Calculated properties

* B-Ta2O5, substitutional Rh impurity at the Ta site (Rh(Ta)): DFT-HSE06 (remark: this charge state isn't settled) dNN(Rh–O) at q = +3 1.76 Å, off-center displacement of Rh (charge state +3) 0.15 Å, dNN(Rh–O) at q = +2 1.77 Å, off-center displacement of Rh (charge state +2) 0.18 Å, dNN(Rh–O) at q = +1 1.76 Å, off-center displacement of Rh (charge state +1) 0.14 Å
* corundum (Al2O3), substitutional Rh impurity at the Al site (Rh(Al)): DD-RSH-CAM dNN(Rh–O) at q = -2 2.13 Å, off-center displacement of Rh (charge state -2) 0.09 Å, dNN(Rh–O) at q = -4 1.93 Å, off-center displacement of Rh (charge state -4) 0.94 Å
* tetragonal TiBaO3 (P4mm, no. 99), substitutional Rh impurity at the Ti site (Rh(Ti)): DFT-HSE06 (remark: the perfect host is probably unstable at 0 K) dNN(Rh–O) at q = 0 1.98 Å, off-center displacement of Rh (charge state 0) 0.14 Å, dNN(Rh–O) at q = -1 2.05 Å, off-center displacement of Rh (charge state -1) 0.14 Å, dNN(Rh–O) at q = -2 2.08 Å, off-center displacement of Rh (charge state -2) 0.13 Å
* cubic Y2O3 (Ia-3), Rh on Y's site, on the 8a site with 6 O neighbours at a mean 2.28 Å: DFT-HSE06 (remark: this charge state isn't settled) dNN(Rh–O) at q = +4 1.94 Å, off-center displacement of Rh (charge state +4) 0.00 Å, dNN(Rh–O) at q = +3 1.93 Å, off-center displacement of Rh (charge state +3) 0.00 Å, dNN(Rh–O) at q = +2 1.99 Å, off-center displacement of Rh (charge state +2) 0.00 Å
* ZnInGaO4 (R3m), Rh on Ga's site: DFT-HSE06 dNN(Rh–O) at q = +2 1.87 Å, off-center displacement of Rh (charge state +2) 0.00 Å, dNN(Rh–O) at q = +1 1.91 Å, off-center displacement of Rh (charge state +1) 0.08 Å, dNN(Rh–O) at q = 0 2.00 Å, off-center displacement of Rh (charge state 0) 0.00 Å
* tetragonal ZrO2, substitutional Rh impurity at the Zr site (Rh(Zr)): DFT-r2SCAN (remark: this charge state isn't settled) dNN(Rh–O) at q = +7 1.80 Å, off-center displacement of Rh (charge state +7) 0.08 Å, dNN(Rh–O) at q = +6 1.81 Å, off-center displacement of Rh (charge state +6) 0.06 Å
* A-type La2O3, substitutional Rh impurity at the La site (Rh(La)): DD-RSH-CAM dNN(Rh–O) at q = +6 1.84 Å, off-center displacement of Rh (charge state +6) 0.55 Å, dNN(Rh–O) at q = +5 1.86 Å, off-center displacement of Rh (charge state +5) 0.50 Å, dNN(Rh–O) at q = +2 1.87 Å, off-center displacement of Rh (charge state +2) 0.27 Å
* baddeleyite-type HfO2, substitutional Rh impurity at the Hf site (Rh(Hf)): DFT-HSE06 dNN(Rh–O) at q = -1 1.96 Å, off-center displacement of Rh (charge state -1) 0.30 Å, dNN(Rh–O) at q = -2 2.00 Å, off-center displacement of Rh (charge state -2) 0.32 Å, dNN(Rh–O) at q = -3 1.98 Å, off-center displacement of Rh (charge state -3) 0.89 Å